DFT results

(2×1)-reconstructed Si0.5Ge0.5(100) surface with every dimer atom capped by a single H, recoil ejection of GeH from the surface, kick along the outward normal to the group GeH as a whole, which has 2 Ge-Ge and 1 Ge-Si bonds to the surface and whose Ge lies 1.45 Å below the highest atom, 1.22 nm² cell at 0 K, one trajectory after a recoil of 8.735 eV
functional: r²SCAN molecular dynamics
height gain of the GeH after 118.23 fs: 3.51 Å
height gain of the GeH after 149.83 fs: 4.00 Å
height gain of the GeH after 194.9 fs: 4.51 Å